DFT (PBEsol) run on La2AsSe [I41/amd], neutral La vacancy, 32-atom cell, from the pure elements finished: formation energy E_f = 3.75 eV
DFT (PBEsol) run on Mg5Y6Bi [Immm], point defect Bi_Mg^0 (site 1 of 3), 24-atom supercell, referenced to the pure elements finished: formation energy E_f = -1.42 eV
PET-OMat-S (machine-learned potential) run on Sc3As2Te [I4/mmm], point defect Te_As^0, 30-atom supercell, referenced to the pure elements finished: formation energy E_f = 0.24 eV
r2SCAN meta-GGA run on Ti2W [I4/mmm], point defect V_W^0, supercell size: 27 atoms, chemical potential limit: Ti-rich finished: formation energy E_f = 2.21 eV
r2SCAN meta-GGA run on CaAuZn2Ge [I4mm], neutral Zn vacancy, 25-atom cell, from the pure elements finished: formation energy E_f = 1.27 eV
HSE06 hybrid DFT run on TaVSi [P-62m], point defect H_i^0, 27-atom supercell, referenced to the pure elements (remark: doubtful: it includes the strain energy of another functional's geometry) finished: formation energy E_f = 0.41 eV
r2SCAN meta-GGA run on La2AuCu2 [P4/mbm], neutral Cu interstitial, 30-atom cell, from the pure elements finished: formation energy E_f = 0.62 eV
r2SCAN+D4 run on ordered In0.75Ga0.25As [P-4m2], point defect V_As^0 (site 4 of 5), 32-atom supercell, referenced to the pure elements (remark: doubtful: it includes the strain energy of another functional's geometry) finished: formation energy E_f = 2.58 eV
PET-OMat-S (machine-learned potential) run on TaNb7N5 [Amm2], point defect V_Nb^0 (site 3 of 4), 26-atom supercell, referenced to the pure elements finished: formation energy E_f = 1.52 eV
DFT (PBEsol) run on Pd2Sn [P-62m], point defect V_Pd^0 (13-fold site), supercell size: 27 atoms, chemical potential limit: Sn-rich finished: formation energy E_f = 0.44 eV
HSE06 hybrid DFT run on Zr3CuAl3Ge2 [P-62m], point defect Al_Ge^0, 27-atom supercell, referenced to the pure elements (remark: doubtful: it includes the strain energy of another functional's geometry) finished: formation energy E_f = 0.60 eV
r2SCAN+rVV10 run on Mg3CdZn2Te6 [Cm], neutral Mg vacancy (site 1 of 3), 36-atom cell, from the pure elements finished: formation energy E_f = 4.10 eV
DFT (PBEsol) run on BaSr8As6 [R-3], neutral Sr vacancy (12-fold site), 30-atom cell, from the pure elements finished: formation energy E_f = 2.73 eV
SevenNet-l3i5 (machine-learned potential) run on Cs2Zn3S4 [Ibam], neutral Cs vacancy, 36-atom cell, from the pure elements finished: formation energy E_f = 1.87 eV
DFT (PBEsol) run on ordered LaPd2Ge1.5Si0.5 [P-4m2], point defect V_Pd^0 (site 1 of 3), 30-atom supercell, referenced to the pure elements finished: formation energy E_f = 1.92 eV
HSE06 hybrid DFT run on ScV2Ga4 [I4/mmm], point defect v_Ga^0, 28-atom supercell, referenced to the pure elements (remark: doubtful: it includes the strain energy of another functional's geometry) finished: formation energy E_f = 2.62 eV
r2SCAN meta-GGA run on Ru5Co [R32], point defect O_i^0, supercell size: 24 atoms, chemical potential limit: Ru-rich (remark: doubtful: it includes the strain energy of another functional's geometry) finished: formation energy E_f = 1.34 eV
DFT (PBEsol) run on Mg2Hg4Se3Te3 [P1], point defect V_Mg^0 (next to 3 Se and 1 Te), 36-atom supercell, referenced to the pure elements finished: formation energy E_f = 3.60 eV
DFT (PBEsol) run on MgAu6Ag [P-6m2], point defect V_Au^0 (site 1 of 2), 24-atom supercell, referenced to the pure elements (remark: doubtful) finished: formation energy E_f = 0.75 eV
DFT (PBEsol) run on Nb3Mo2 [I4/mmm], neutral Mo vacancy, 25-atom cell, Mo-rich finished: formation energy E_f = 3.12 eV
DFT (PBEsol) run on Pb7S2Se2Te3 [C2/m], point defect Te_Se^0, 42-atom supercell, referenced to the pure elements finished: formation energy E_f = 0.43 eV
SevenNet-l3i5 (machine-learned potential) run on NaAgIn2Te4 [I-4], neutral Na-on-Ag antisite, 32-atom cell, from the pure elements finished: formation energy E_f = -1.20 eV
DFT-LDA run on Pd9GaSn2 [I4mm], point defect Ga_Sn^0 (site 2 of 2), 24-atom supercell, referenced to the pure elements (remark: doubtful: it includes the strain energy of another functional's geometry) finished: formation energy E_f = 0.19 eV
MS1 run on HfZr3CN3 [P4mm], point defect Zr_Hf^0, 32-atom supercell, referenced to the pure elements (remark: doubtful: it includes the strain energy of another functional's geometry) finished: formation energy E_f = -0.09 eV